Simulation summary

compound & space group & system & functional & remark & result & measured \\
\hline
NbMo2 & Cmcm & at 4 GPa & HISS+SOC & - & volume 15.8 Å³/atom & - \\
tetragonal barium nickel silver nitride Ba$_2$NiAgN & P4/mmm & - & DFT-PBEsol & - & resistivity times mean free path, ρλ (in the basal plane) 30.17 10⁻¹⁶ Ω m²; resistivity times mean free path, ρλ (along c) 13.22 10⁻¹⁶ Ω m²; Poisson's ratio (Hill average) 0.291; longitudinal speed of sound in a polycrystal 3.884 km/s; transverse speed of sound in a polycrystal 2.108 km/s; elastic Debye temperature 246.0 K & - \\
orthorhombic AlBNP & Pmc2$_1$ & - & SCAN+rVV10 & - & volume 11.5 Å³/atom & - \\
trigonal AlGa$_2$P$_2$Sb & P3m1 & 6 GPa & DFT-HSE06 & - & theoretical band gap 0.69 eV & - \\
orthorhombic AlIn$_3$P$_3$As & Amm2 & - & MACE-MPA-0 (machine-learned potential) & - & energy of formation -0.31 eV/atom & - \\
cubic LaOH & F-43m & - & DFT-PBEsol & - & theoretical band gap 3.40 eV & - \\
triclinic Ta$_2$La$_4$Na$_2$S$_{11}$O & P1 & - & DFT-PBEsol & - & volume 21.9 Å³/atom & - \\
triclinic BiMgSbF$_{12}$ & P1 & (001) biaxial strain, ε = -1.5% & r2SCAN+D3(BJ) & - & volume 13.0 Å³/atom & - \\
PbSn2ZnTe4 & C2/m & - & OFR2 & doubtful: it includes the strain energy of another functional's geometry & energy of formation -0.27 eV/atom & - \\
Cs2PdH3Cl & Amm2 & - & DFT-r2SCAN & - & lowest optical phonon at the zone centre (negative if imaginary) 49.78 cm⁻¹ & - \\
Sn2GeSi & P-4m2 & at 2 GPa & DFT (LDA) & - & volume 26.6 Å³/atom & - \\
ScGa2Cu3O6 & C2/m & - & DFT-r2SCAN & - & mean lattice thermal conductivity at 300 K 19.68 W/(m K); mean lattice thermal conductivity at 300 K with a single isotope of each element 19.92 W/(m K) & - \\
hexagonal iridium carbide IrC & P6$_3$/mmc & with the lattice vectors of IrB & DFT-HSE06 & - & theoretical band gap 0.00 eV & - \\
dhcp Pd & P6$_3$/mmc & - & r2SCAN+rVV10 & - & mean Fermi velocity 2.439 10⁵ m/s; Drude plasma energy (mean over directions) 5.880 eV; Drude plasma energy (in the basal plane) 6.409 eV; resistivity times mean free path, ρλ (mean over directions) 4.815 10⁻¹⁶ Ω m²; resistivity times mean free path, ρλ (in the basal plane) 4.157 10⁻¹⁶ Ω m²; resistivity times mean free path, ρλ (along c) 7.048 10⁻¹⁶ Ω m² & Pd (Fm-3m): plasma energy 6.5 eV (crystalline, Drude range up to 0.16 eV, damping 0.16 eV, optical), plasma energy 6.5 eV (crystalline, Drude fit) \\
orthorhombic strontium nickel oxide Sr$_2$NiO$_3$ & Immm & - & DFT-HSE06 & - & net moment 0.00 μB/atom & - \\
tetragonal intermetallic Mo$_2$Ag$_2$Cu & I4mm & +0.8% [001] uniaxial strain & HISS & - & density of states within about 0.2 eV of the Fermi level 0.557 states/eV per atom; energy relative to the unstrained cell 0.477 meV/atom; uniaxial stress, positive in tension 1.094 GPa & - \\